Computed values

Ta3WMo8(001) surface (Immm), d_slab = 4.8 Å / SCAN+rVV10 (remark: doubtful: it includes the strain energy of another functional's geometry) / E_surf 4.0 J/m^2
Ag2Cu3(101) surface (P4/mmm), d_slab = 8.3 Å / r²SCAN / E_surf 1.4 J/m^2
ZrNbRu2(110) surface (Fm-3m), d_slab = 4.5 Å / r²SCAN / E_surf 1.9 J/m^2
YZrGe (I4/mmm), (001) surface, 7.9 Å film / HSE12s (remark: doubtful: it includes the strain energy of another functional's geometry) / E_surf 0.9 J/m^2
CaAgF3 (R3c), (11-20) surface, 5.9 Å film / SevenNet-l3i5 (machine-learned potential) / E_surf 0.3 J/m^2
AgZnGaSe3(010) surface (Cm), d_slab = 10.0 Å / r²SCAN / E_surf 0.3 J/m^2
Mg2YAu2(100) surface (I4/mmm), d_slab = 8.1 Å / PET-OMat-S (machine-learned potential) / E_surf 0.8 J/m^2
CdZn4S4Se (I-4m2), (100) surface, 3.9 Å film / r²SCAN / E_surf 0.4 J/m^2